With GGA-PBE, we obtain for Ga3In3P5As in P3m1 a lattice parameter a of 4.077 Å, a unit-cell edge length c of 20.08 Å, a volumetric mass density of 4.500 g/cc, a mean distance to the closest neighbouring atom of 2.461 Å, a shortest In–neighbor distance in the first coordination shell of 2.532 Å and a longest center-to-vertex distance in the In coordination polyhedron of 2.648 Å.